amorphous HfO2 with 6.7 OH per nm², inhibitor layer of (dimethylamino)dimethyl(3,3,3-trifluoropropyl)silane (bound by SiMe2(C2H4CF3)(NMe2) + H* → SiC5H10F3* + C2H7N), 1.19 nm² cell by HSE06-D3(BJ)//r²SCAN+rVV10 (remark: r2SCAN+rVV10 missed its lab check on layers' densities and losses; one patch of a glass that a learned potential made) -> reaction energy per added molecule from 0 to 0.8 per nm² -1.40 eV